DFT results

(010)-oriented Zr2Ta2MoC5 surface (space group Imm2), 4.5 Å thick film / r2SCAN+rVV10 / γ_surf: 1.9 J m⁻²
(101)-oriented Nb3Si2 surface (space group P4/mbm), 6.2 Å thick film / DFT (PBEsol) / γ_surf: 2.7 J m⁻²
(001)-oriented CaMg4Ag2 surface (space group P42/mnm), 6.8 Å thick film / r2SCAN meta-GGA / γ_surf: 0.9 J m⁻²
(110)-oriented ScTiAg4 surface (space group P4/mmm), 9.7 Å thick film / DFT (PBEsol) / γ_surf: 1.3 J m⁻²
(010)-oriented Fe11Si surface (space group Cmmm), 17.7 Å thick film / r2SCAN meta-GGA / γ_surf: 2.7 J m⁻²
(010)-oriented Ag2CuAl2 surface (space group Imm2), 5.6 Å thick film / EAM (force field) / γ_surf: 1.1 J m⁻²
(11-20)-oriented Hf2N2Se surface (space group P63/mmc), 3.6 Å thick film / DFT (PBEsol) / γ_surf: 1.4 J m⁻²
Yb5Si3 (space group P63/mcm), (10-11) surface, 7.1 Å film / HSE06 hybrid DFT (remark: doubtful: it includes the strain energy of another functional's geometry) / γ_surf: 0.8 J m⁻²
(100)-oriented TiCoGe surface (space group Pnma), 6.1 Å thick film / r2SCAN+rVV10 / γ_surf: 2.6 J m⁻²
(001)-oriented ScAsSe surface (space group Pnma), 18.1 Å thick film / r2SCAN+D3(BJ)-ATM / γ_surf: 0.9 J m⁻²
(010)-oriented Zr4BTe4 surface (space group C2/m), 7.5 Å thick film / HSE06 hybrid DFT (remark: doubtful: it includes the strain energy of another functional's geometry) / γ_surf: 1.1 J m⁻²
(010)-oriented Y2RhSi2 surface (space group C2/m), 6.3 Å thick film / r2SCAN+D3(BJ) (remark: doubtful: it includes the strain energy of another functional's geometry) / γ_surf: 2.0 J m⁻²
ZrIrP (space group P-62m), (10-10) surface, 11.0 Å film / DFT (PBEsol) / γ_surf: 2.3 J m⁻²
ZrRuFeSn (space group F-43m), (110) surface, 11.1 Å film / BEEF-vdW (remark: doubtful: it includes the strain energy of another functional's geometry) / γ_surf: 1.8 J m⁻²
(10-11)-oriented Ir surface (space group R-3m), 11.7 Å thick film / DFT-LDA (remark: doubtful: it includes the strain energy of another functional's geometry) / γ_surf: 3.0 J m⁻²
(100)-oriented Sr2Cu2Zn surface (space group Immm), 4.2 Å thick film / r2SCAN+SOC (remark: doubtful: it includes the strain energy of another functional's geometry) / γ_surf: 0.6 J m⁻²
(110)-oriented Pd7SnP2 surface (space group Fmmm), 4.0 Å thick film / HISS (remark: doubtful: it includes the strain energy of another functional's geometry) / γ_surf: 1.1 J m⁻²
(110)-oriented CeAl surface (space group Cmcm), 8.6 Å thick film / BEEF-vdW (remark: doubtful: it includes the strain energy of another functional's geometry) / γ_surf: 1.2 J m⁻²
Fe3Al2 (space group Fdd2), (010) surface, 9.2 Å film / MACE-MPA-0 (machine-learned potential) / γ_surf: 2.0 J m⁻²
(001)-oriented HoVO4 surface (space group I41/a), 11.1 Å thick film / DFT (PBEsol) (remark: doubtful) / γ_surf: 0.7 J m⁻²
(11-20)-oriented Hf2AsP surface (space group P63/mmc), 3.7 Å thick film / r2SCAN meta-GGA (remark: doubtful: it includes the strain energy of another functional's geometry) / γ_surf: 1.3 J m⁻²
(010)-oriented HfNb2P surface (space group Cmcm), 14.7 Å thick film / HSE06 hybrid DFT (remark: doubtful: it includes the strain energy of another functional's geometry) / γ_surf: 2.5 J m⁻²
(010)-oriented Ba2Zn2Al surface (space group C2/m), 9.9 Å thick film / HSE06 hybrid DFT (remark: doubtful: it includes the strain energy of another functional's geometry) / γ_surf: 0.5 J m⁻²
(010)-oriented Hg3S2Se surface (space group Cmc21), 3.6 Å thick film / r2SCAN meta-GGA / γ_surf: 0.2 J m⁻²